Computed values

Formula  Case  Functional  Remark  Final-state term of ΔE$_{B}$(Zn 2p3/2) relative to the substrate peak [eV]
ZnO(0001) (wurtzite, hydroxylated, 5.6 bridging OH/nm²)  surface Zn atom (bonded to 4 O; 1.3 Å below the adsorbate-free surface's top heavy atom; one of 4 alike) beside reacted GaEt3 (split into C4H10Ga (on O) and C2H5 (on Zn)), θ = 0.92 nm⁻²  r²SCAN ΔSCF on r²SCAN+rVV10 geometries  its lab check passed, but had no case like this; the slab has an unscreened polarization field; other products may be lower  0.18